DFT results

1. Cu4CrSe5 (R-3m): r2SCAN+rVV10 (remark: the magnetic order is undecided) net magnetic moment μ 0.3 μB per atom
2. SrCu4As2 (R-3m, No. 166): the RPA on formation and cohesion (on r2SCAN's orbitals) (remark: from grey As) compound formation energy from RPA total energies -0.42 eV/atom
3. Ni4Pt3 (R-3m, No. 166): r2SCAN product of bulk resistivity and electron mean free path 7.4 10⁻¹⁶ Ω m², ρλ along the best axis 5.9 10⁻¹⁶ Ω m², worst-axis ρλ product 16.0 10⁻¹⁶ Ω m², net transport spin polarization along the majority-spin direction 24 %
4. Sb2Si3S6 (P-1, No. 2): r2SCAN+rVV10 weight loss as sulfur in the first decomposition step 37.0 %
5. NaCdBi (P4/nmm, No. 129): r2SCAN+rVV10 E_form -0.3 eV/atom
6. Sr3GaO2 (Pmmn, No. 59): r2SCAN E_form -2.1 eV/atom
7. SrAg2Se2 (I41/amd, No. 141): r2SCAN mean atomic volume 26 Å³/atom
8. CrAu7Bi (Pm, No. 6): r2SCAN E_form 0.0 eV/atom
9. Re5B7 (P63/mmc, No. 194): r2SCAN E_form -0.2 eV/atom
10. Ta2AsTe2 (R-3m, No. 166), (0001) surface plane: PBEsol E_vac − EF 4.4 eV
11. TiMn2GaC2 (P63/mmc): r2SCAN shear modulus G 116 GPa, Young's modulus 282 GPa
12. Mn3CoIr4 (P63/mmc, No. 194): r2SCAN bulk modulus K 215 GPa
13. SmAlSF4 (P-1, No. 2): r2SCAN+rVV10 (remark: 4f levels left out) calculated minimum vertical gap between the valence and conduction bands 3.32 eV
14. Ra2HfO4 (P21/c, No. 14): HSE06 elastic modulus E at the HSE06 level 59 GPa, shear modulus G 22 GPa, incompressibility 53 GPa, minimum single-crystal shear modulus G_min 10.8 GPa, k_min 0.49 W/(m K)
15. Na10Ni7Al12O36 (C2/m, No. 12): HSE06 (remark: the magnetic order is undecided) net magnetic moment μ 0.0 μB per atom
16. CoNi5Si3 (Amm2): r2SCAN bulk modulus K 221 GPa
17. LiRhS2 (Fd-3m, No. 227): r2SCANh net magnetic moment μ 0.0 μB per atom
18. U2ReIr3 (P63/mmc, No. 194): r2SCAN calculated band gap 0.0 eV
19. Ti2TaS5 (Cmcm, No. 63): r2SCAN+rVV10 mean atomic volume 18 Å³/atom
20. Sc2TiSi (P4/nmm, No. 129): r2SCAN (remark: the magnetic order is undecided) net magnetic moment μ 0.1 μB per atom
21. HfSn3O5 (C2/m, No. 12): r2SCAN+rVV10 net magnetic moment μ 0.0 μB per atom
22. Y2ZrBi2Se (P63/mmc, No. 194): r2SCAN bulk modulus K 73 GPa
23. Ag3ScO3 (P-3m1): r2SCAN mean atomic volume 15 Å³/atom
24. Ni2Pd6H (Fm-3m, No. 225): r2SCAN ρ_calc 10.82 g cm⁻³, signed distance to the hull of all other phases (positive above) 53 meV atom⁻¹, atomization energy per atom 4.02 eV/atom, electronic density of states at the Fermi level N(EF) 0.82 per eV per atom